{"compound": "O5Se2Zn", "space_group": "No. 60", "system": "(001)-oriented surface, terminated by Se over O, from the bulk band edges", "method": "HSE06", "E_vac − E_VBM [eV]": 6.61}
{"compound": "GeO4V", "space_group": "No. 65", "system": "(110)-oriented surface, terminated by O over Ge, from the bulk band edges", "method": "r2SCAN+U", "E_vac − E_VBM [eV]": 7.73}
{"compound": "La3NbO7", "space_group": "Pnma", "system": "(100) surface, ending in half a plane of O over LaNb, half a plane of O, La4O6 and 4 O, from the bulk band edges", "method": "r²SCAN", "E_vac − E_VBM [eV]": 5.63}
{"compound": "wurtzite BP", "space_group": "P63mc", "system": "(10-10) surface, ending in BP over BP, from the bulk band edges", "method": "HSE06", "E_vac − E_VBM [eV]": 5.20}
{"compound": "Ca4O9Ta2", "space_group": "No. 14", "system": "(10-3)-oriented surface, terminated by Ca2Ta2O5 over O, from the bulk band edges", "method": "HSE06", "E_vac − E_VBM [eV]": 7.24}
{"compound": "Ag2Ga2SeTe3", "space_group": "No. 5", "system": "(11-1)-oriented surface, terminated by AgTe over GaTe, from the bulk band edges", "method": "r2SCAN+rVV10", "E_vac − E_VBM [eV]": 5.19}
{"compound": "CaGa2S4", "space_group": "Fddd", "system": "(001) surface, ending in half a plane of Ca over S, Ga2S2, S, Ca and S, from the bulk band edges", "method": "HSE06", "E_vac − E_VBM [eV]": 5.36}
{"compound": "Ba6ZrS8", "space_group": "Fm-3m", "system": "(100) surface, ending in Ba2ZrS4 over S, from the bulk band edges", "method": "HSE06", "E_vac − E_VBM [eV]": 5.32}